At the r2SCAN level, a RhAsS(100) slab (Pca21) (top layer AsS, then 2 Rh) shows a filled surface-state position with respect to the VB maximum of 0.57 eV, an offset of the empty surface band minimum below the bulk CBM of 0.47 eV and a tensile surface stress τ averaged over in-plane directions of -0.2 N/m.
According to r2SCAN, a RuSbAs(010) slab (Pmn21) (top layer As, then Ru) has a filled surface-state position with respect to the VB maximum of 0.19 eV and a tensile surface stress τ averaged over in-plane directions of -0.4 N/m.
According to r2SCAN, a PdZnSrF6(11-20) slab (P312) (top layer F, then F and F) has a filled surface-state position with respect to the VB maximum of 0.60 eV and a tensile surface stress τ averaged over in-plane directions of 1.1 N/m.
At the r2SCAN level, an α-ZrS2O8(100) slab (top layer O (out of 3 O), then O, O, half a layer of S, 2 O (out of 3 O) and S) shows a filled surface-state position with respect to the VB maximum of 0.95 eV and a tensile surface stress τ averaged over in-plane directions of 2.0 N/m.
According to r2SCAN, a Ru2SrO6(10-10) slab (P-31m) (top layer 2 O, then Ru) has a filled surface-state position with respect to the VB maximum of 0.68 eV and a tensile surface stress τ averaged over in-plane directions of -0.2 N/m.
At the r2SCAN level, the (100) surface of xenotime YPO4 (I41/amd) (ending in O over YPO2) shows a filled surface-state position with respect to the VB maximum of 0.40 eV, an offset of the empty surface band minimum below the bulk CBM of 0.54 eV and a tensile surface stress τ averaged over in-plane directions of 1.4 N/m.
According to r2SCAN, a defect chalcopyrite Ga2ZnSe4(110) slab (top layer half a layer of GaSe2, then Se) has a filled surface-state position with respect to the VB maximum of 0.67 eV and a tensile surface stress τ averaged over in-plane directions of 0.4 N/m.
At the r2SCAN+rVV10 level, the (130) surface of BaMnS2 (Cmcm) (ending in Mn over BaS) shows a filled surface-state position with respect to the VB maximum of 0.27 eV and a tensile surface stress τ averaged over in-plane directions of 0.2 N/m.
At the r2SCAN+U level, a (1-11) slab of angelellite (Fe4O11As2) (P-1) (top layer O, then FeO) shows a filled surface-state position with respect to the VB maximum of 0.13 eV and a tensile surface stress τ averaged over in-plane directions of 0.2 N/m.
According to r2SCAN, a Sc4Ba3O9(02-27) slab (R-3) (top layer Ba (out of Ba3Sc4O7), then O, Ba2Sc4O7 (out of Ba3Sc4O7) and O) has a filled surface-state position with respect to the VB maximum of 0.25 eV, an offset of the empty surface band minimum below the bulk CBM of 1.22 eV and a tensile surface stress τ averaged over in-plane directions of 1.3 N/m.
According to r2SCAN, a LaP7(010) slab (P21/c) (top layer P, then P, P and La) has a filled surface-state position with respect to the VB maximum of 0.25 eV and a tensile surface stress τ averaged over in-plane directions of 0.6 N/m.
According to r2SCAN, a RuNiCa2O6(20-1) slab (C2/m) (top layer half a layer of O, then half a layer of Ru, half a layer of O and Ca) has a filled surface-state position with respect to the VB maximum of 0.11 eV and a tensile surface stress τ averaged over in-plane directions of -1.1 N/m.
According to r2SCAN, a GaScO3(001) slab (C2/c) (top layer 3 O, then Ga) has a filled surface-state position with respect to the VB maximum of 0.31 eV, an offset of the empty surface band minimum below the bulk CBM of 0.17 eV and a tensile surface stress τ averaged over in-plane directions of 0.0 N/m.
At the r2SCAN level, a MgSiTeO6(0001) slab (P-31c) (top layer half a layer of Mg, then 3 O) shows a filled surface-state position with respect to the VB maximum of 0.20 eV and a tensile surface stress τ averaged over in-plane directions of -2.8 N/m.
According to r2SCAN, a KNH2SO3(100) slab (Pbcm) (top layer O, then S) has a filled surface-state position with respect to the VB maximum of 0.40 eV, an offset of the empty surface band minimum below the bulk CBM of 0.24 eV and a tensile surface stress τ averaged over in-plane directions of 0.0 N/m.
According to r2SCAN, a Zn3P2S8(100) slab (P-4n2) (top layer half a layer of P2S4, then 2 S) has a filled surface-state position with respect to the VB maximum of 0.59 eV, an offset of the empty surface band minimum below the bulk CBM of 0.79 eV and a tensile surface stress τ averaged over in-plane directions of 0.4 N/m.
According to r2SCAN, a delafossite AgLuO2(01-12) slab (top layer O, then LuAg) has a filled surface-state position with respect to the VB maximum of 0.18 eV and a tensile surface stress τ averaged over in-plane directions of 0.1 N/m.
According to r2SCAN, the (010) surface of Ca2MgAl2Si3O12 (P-1) (ending in 2 O over MgAlO2) has a filled surface-state position with respect to the VB maximum of 0.56 eV, an offset of the empty surface band minimum below the bulk CBM of 0.63 eV and a tensile surface stress τ averaged over in-plane directions of 1.2 N/m.
At the r2SCAN level, a cristobalite SiO2(001) slab (P41212) (top layer O, then Si) shows a filled surface-state position with respect to the VB maximum of 1.58 eV, an offset of the empty surface band minimum below the bulk CBM of 0.27 eV and a tensile surface stress τ averaged over in-plane directions of -0.4 N/m.
According to r2SCAN, an InAgP2O7(11-1) slab (P21/c) (top layer 2 O (out of 5 O), then O (out of PO2), P, Ag, Ag, O, PO (out of PO2), 3 O (out of 5 O) and O) has a filled surface-state position with respect to the VB maximum of 1.25 eV and a tensile surface stress τ averaged over in-plane directions of 0.9 N/m.
According to r2SCAN, an ordered Mg0.8Zn0.2O(201) slab (C2/m) (top layer half a layer of Zn, then O) has a filled surface-state position with respect to the VB maximum of 0.11 eV, an offset of the empty surface band minimum below the bulk CBM of 1.50 eV and a tensile surface stress τ averaged over in-plane directions of 1.7 N/m.
According to r2SCAN, a (001) slab of wadsleyite (Mg2SiO4) (top layer half a layer of Mg4O4, then 2 O) has a filled surface-state position with respect to the VB maximum of 0.40 eV, an offset of the empty surface band minimum below the bulk CBM of 1.05 eV and a tensile surface stress τ averaged over in-plane directions of 0.6 N/m.
According to r2SCAN, a VTaO5(101) slab (P4/n) (top layer O, then half a layer of O and O) has a filled surface-state position with respect to the VB maximum of 0.14 eV and a tensile surface stress τ averaged over in-plane directions of 1.3 N/m.
At the r2SCAN level, an α-Zn3P2O8(11-2) slab (C2/c) (top layer Zn, then ZnO2) shows a filled surface-state position with respect to the VB maximum of 0.47 eV and a tensile surface stress τ averaged over in-plane directions of -0.2 N/m.
At the r2SCAN level, a NbBaF7(001) slab (P21/m) (top layer F, then F) shows a filled surface-state position with respect to the VB maximum of 0.47 eV and a tensile surface stress τ averaged over in-plane directions of 0.8 N/m.
According to r2SCAN, an In2C3N6(11-20) slab (R-3c) (top layer CN4, then 2 C) has a filled surface-state position with respect to the VB maximum of 1.00 eV and a tensile surface stress τ averaged over in-plane directions of 1.0 N/m.
According to r2SCAN, an InAg5F8(110) slab (C2/m) (top layer half a layer of Ag, then Ag and F) has a filled surface-state position with respect to the VB maximum of 0.18 eV and a tensile surface stress τ averaged over in-plane directions of -0.1 N/m.
According to r2SCAN, a RhSrF6(10-1) slab (P-1) (top layer F, then F, F and SrRh) has a filled surface-state position with respect to the VB maximum of 0.31 eV and a tensile surface stress τ averaged over in-plane directions of 1.1 N/m.
At the r2SCAN+rVV10 level, the (010) surface of TlNdP2S7 (P21/c) (ending in S over TlS) (remark: 4f levels left out) shows a filled surface-state position with respect to the VB maximum of 0.25 eV and a tensile surface stress τ averaged over in-plane directions of 0.0 N/m.
According to r2SCAN, a CuPO3F(010) slab (P-1) (top layer half a layer of O, then CuO, F, P, O, half a layer of O and F) has a filled surface-state position with respect to the VB maximum of 0.10 eV and a tensile surface stress τ averaged over in-plane directions of 0.6 N/m.
At the r2SCAN+rVV10 level, a Ba6Te2Se3S(512) slab (C2/m) (top layer Ba2TeSe (out of Ba6Te2Se3S), then Ba4TeSe2S (out of Ba6Te2Se3S) and Ba6Te2Se3S) shows a filled surface-state position with respect to the VB maximum of 0.12 eV and a tensile surface stress τ averaged over in-plane directions of 0.3 N/m.
According to r2SCAN+U, a Co2K3F7(311) slab (C2) (top layer KF, then Co and 2 F) has a filled surface-state position with respect to the VB maximum of 0.16 eV, an offset of the empty surface band minimum below the bulk CBM of 0.16 eV and a tensile surface stress τ averaged over in-plane directions of 0.2 N/m.